Compound & Theory & Remark & Shortest adsorbate-to-substrate Al–W bond distance [Å] & Shortest adsorbate-to-substrate F–W bond distance [Å] & Al–C bond length in the adsorbate [Å] & C–H bond length in the adsorbate [Å] & Al–F bond length in the adsorbate [Å] \\
\hline
Al(CH$_{3}$)F$_{2}$(ads) on W(110) & rev-vdW-DF2 & some starts fell apart, so it may be short-lived & 2.76 & 2.21 & 1.95 & 1.10 & 1.79 \\